First-principles data

[DFT (r2SCAN)] Cs2KHS2O8 (space group C2/m), on the lattice of Cs2KHSe2O8 (remark: doubtful): directionally averaged hole effective mass (harmonic mean) = 7.795 mₑ
[DFT (r2SCAN)] monoclinic cesium potassium silver oxide (Cs₂KAg₃O₆) (space group C2/m), same cell size and shape as KRb₂Ag₃O₆: directionally averaged hole effective mass (harmonic mean) = 1.758 mₑ
[DFT (PBEsol)] Tl2TeCl4Br2 (space group I4/mmm): directionally averaged hole effective mass (harmonic mean) = 2.302 mₑ
[DFT (PBEsol)] orthorhombic lead hafnate (space group Amm2): directionally averaged hole effective mass (harmonic mean) = 0.572 mₑ
[HSE06+D3(BJ)] triclinic C₁₀H₁₈Br₂N₄Te₂Sn (space group P1̄) (remark: doubtful): directionally averaged hole effective mass (harmonic mean) = 2.069 mₑ
[DFT (r2SCAN)] tetragonal lead cadmium sulfide (PbCdS₂) (space group I4̄2d) (remark: doubtful): directionally averaged hole effective mass (harmonic mean) = 1.378 mₑ
[DFT (PBEsol)] cubic indium tin telluride (In₄SnTe₄) (space group Pa3̄): directionally averaged hole effective mass (harmonic mean) = 0.220 mₑ, modulus of rigidity (Hill average) = 5.35 GPa, E_VRH = 14.75 GPa, C11 = 21.33 GPa, C12 = 20.02 GPa
[DFT (r2SCAN)] orthorhombic Ag₂FeGeSe₄ (space group Pmn2₁) (remark: not the ground state; doubtful): directionally averaged hole effective mass (harmonic mean) = 1.244 mₑ
[rVV10] gamma-nitrogen, at 2 GPa: directionally averaged hole effective mass (harmonic mean) = 3.768 mₑ
[OFR2] 15R-silicon carbide (space group R3m), uniaxial strain ε = +1.6% along [11̄00]: directionally averaged hole effective mass (harmonic mean) = 0.692 mₑ [lab value: unstrained SiC (phase not stated): hole mass 1 m_e (mean value)]
[DFT (PBEsol)] trigonal CsPtO₆I (space group P312) (remark: doubtful): directionally averaged hole effective mass (harmonic mean) = 6.415 mₑ
[r²SCAN+rVV10] cubic C₄H₁₂Br₄FeAs (space group F4̄3m), [001], [110] shear strain component = +3%: directionally averaged hole effective mass (harmonic mean) = 1.284 mₑ, largest local magnetic moment (spin contribution) = 3.860 μ_B
[TASK] monoclinic magnesium cadmium chloride (MgCd₂Cl₆) (space group C2/m): directionally averaged hole effective mass (harmonic mean) = 1.868 mₑ
[BEEF-vdW] C10H8N2 (space group P21/c), at 1.5 GPa (remark: doubtful): directionally averaged hole effective mass (harmonic mean) = 4.505 mₑ
[N12] triclinic C₁₆H₁₀ZnN₄O₂ (space group P1̄), at 4 GPa: directionally averaged hole effective mass (harmonic mean) = 1.877 mₑ
[DFT (PBEsol)] rhombohedral sodium hexafluorotantalate (space group R3̄m) (remark: doubtful): directionally averaged hole effective mass (harmonic mean) = 5.250 mₑ
[DFT (r2SCAN)] orthorhombic ordered Ga₀.₂Al₀.₈As₀.₂Sb₀.₈ (space group Imm2), at 4 GPa: directionally averaged hole effective mass (harmonic mean) = 0.206 mₑ
[AM05] monoclinic ordered K₂PtTe₁.₅Se₀.₅ (space group Cm), (100) biaxial strain, ε_∥ = +1.6%, ε_⊥ = 0: directionally averaged hole effective mass (harmonic mean) = 1.491 mₑ
[HSE06+D3(BJ)] monoclinic C₂₂H₁₄N₂O₂S (space group C2/c) (remark: doubtful): directionally averaged hole effective mass (harmonic mean) = 6.022 mₑ
[rVV10] PbAuF5 (space group P-1) (remark: doubtful): directionally averaged hole effective mass (harmonic mean) = 0.485 mₑ
[rVV10] monoclinic C₁₆H₁₁BrO (space group P2₁/c): directionally averaged hole effective mass (harmonic mean) = 4.346 mₑ
[DFT (PBEsol)] trigonal ordered In₀.₅Al₀.₅P₀.₅As₀.₅ (space group P3m1): directionally averaged hole effective mass (harmonic mean) = 0.178 mₑ, modulus of rigidity (Hill average) = 33.62 GPa, E_VRH = 86.71 GPa, C11 = 116.2 GPa, C12 = 48.60 GPa
[optB88-vdW] monoclinic C₄H₉PO₄S (space group Pc): directionally averaged hole effective mass (harmonic mean) = 1.918 mₑ
[DFT (r2SCAN)] tetragonal ordered Hf₀.₇₅Ti₀.₂₅O₂ (space group P4̄m2) (remark: doubtful): directionally averaged hole effective mass (harmonic mean) = 1.232 mₑ
[DFT (PBEsol)] orthorhombic CoAsO₄ (space group Pnc2) (remark: doubtful: the gap is so narrow that the bands may be inverted): directionally averaged hole effective mass (harmonic mean) = 2.813 mₑ
[rev-vdW-DF2] rhombohedral NaNCO (space group R3̄) (remark: doubtful): directionally averaged hole effective mass (harmonic mean) = 7.914 mₑ
[rVV10] monoclinic C₁₀H₈I₂N₂Pt (space group C2/c), at 2 GPa (remark: doubtful): directionally averaged hole effective mass (harmonic mean) = 2.534 mₑ
[rev-vdW-DF2] Sc2Bi2Sb2Te9 (space group Cm), at 4 GPa (remark: doubtful: the gap is so narrow that the bands may be inverted): directionally averaged hole effective mass (harmonic mean) = 0.159 mₑ
[DFT (r2SCAN)] trigonal magnesium cadmium zinc oxide (MgCdZn₄O₆) (space group P3): directionally averaged hole effective mass (harmonic mean) = 0.657 mₑ
[hybrid DFT (HSE06)] monoclinic potassium aluminum sulfide (KAlS₂) (space group C2) (remark: doubtful): directionally averaged hole effective mass (harmonic mean) = 2.476 mₑ
[vdW-DF3-opt2] C20H28Cl2O4 (space group P21/c) (remark: doubtful): directionally averaged hole effective mass (harmonic mean) = 5.219 mₑ
[rVV10] C2ZnN2Se2 (space group P21/c) (remark: doubtful): directionally averaged hole effective mass (harmonic mean) = 1.758 mₑ